At the harmonic transition-state theory on RPBE//rev-vdW-DF2 level, H2O2* → OOH* + H* on Mo(110) precovered with 8.9 Cl/nm² (A = 1.12 nm²) (remark: only an estimate, as no saddle converged; may be too fast, as any rise to the separated fragments isn't counted; a reactant or product has no intact minimum) shows a log10 of the reactive sticking coefficient at 300 °C, neglecting site blocking by the layer of -17.2.
At the harmonic transition-state theory on r²SCAN+rVV10//rev-vdW-DF2 level, the reaction Ru(dmpd)2* → Ru(CH3C(CH2)CHC(CH2)CH2)(dmpd)* + H* on Ru(10-15) precovered with 1.2 dmpd per nm² (1.69 nm² cell, dmpd: 2,4-dimethylpentadienyl) (remark: the same calculation in rev-vdW-DF2 missed its lab check on clean surfaces' barriers; may be too fast, as any rise to the separated fragments isn't counted) shows a log10 of the reactive sticking coefficient at 300 °C, neglecting site blocking by the layer of 0.0.
According to harmonic transition-state theory on rev-vdW-DF2, the dissociation of adsorbed NH3 into adsorbed NH2 and H on the Rh(211) surface precovered with 1.7 MeCp ligands per nm² (A = 1.78 nm²) (remark: this method missed its lab check on clean surfaces' barriers; the layer has a lower arrangement that the search missed; any barrier to entering the layer is left out) has a log10 of the reactive sticking coefficient at 300 °C, neglecting site blocking by the layer of -2.1.
According to harmonic transition-state theory on RPBE//rev-vdW-DF2, the elementary step SiH(CH3)3* → SiH(CH3)2* + CH3* on Ir(111) in the presence of 7.8 preadsorbed CH3 per nm² (A = 1.03 nm²) (remark: only an estimate, as no saddle converged; may be too fast, as any rise to the separated fragments isn't counted) has a log10 of the reactive sticking coefficient at 300 °C, neglecting site blocking by the layer of -38.5.